Computed values

When the (110) surface of β-TaNO [P2<sub>1</sub>/c] (10.5 Å thin film) is calculated with PBEsol, the ionization potential is 5.4 eV.

When the (11-20) surface of RbKZn<sub>2</sub>P<sub>2</sub> [P-3m1] (10.1 Å thin film) is calculated with r2SCAN+rVV10, the ionization potential is 3.9 eV.

We ran r2SCAN+D3(BJ)-ATM+SOC on the (010) surface of Ba3NF3 [P21/m] (10.0 Å film) and found that its ionization potential is 2.1 eV.

When the (001) surface of scheelite-type calcium molybdate [I4<sub>1</sub>/a] (5.7 Å thin film) is calculated with HSE06@PBE, the ionization potential is 8.5 eV.

We ran PBEsol on the (11-20) surface of KTlO<sub>2</sub> [R-3m] (5.2 Å thin film) and found that its ionization potential is 4.7 eV.

We ran r2SCAN+rVV10 on the (010) surface of GaAlS<sub>2</sub>Se [Cm] (9.3 Å thin film) (remark: doubtful: the cells may differ in a second way, such as a distortion that only some of them made, so their differences needn't come from the stated change) and found that its ionization potential is 6.3 eV.

We ran HSE06+D3(BJ) on a sheet of Na<sub>2</sub>PtI<sub>6</sub> [R-3] (N = 2 layers) and found that its ionization potential is 6.9 eV.

When a (100) film of barium copper sulfur fluoride (thickness ≈ 8 Å) is calculated with HLE17, the ionization potential is 4.9 eV.